First-principles data

Q: What does hybrid DFT (HSE06) give for substitutional silicon on the nickel site in D011 NiAl3 (1 in 8) (remark: doubtful)?
A: The substitution energy is 2.59 eV.

Task: estimate the DFT (r2SCAN) result for Ga substituting for Al in ScAgZnAl in F-43m (1 in 8).
Answer: substitution energy 0.21 eV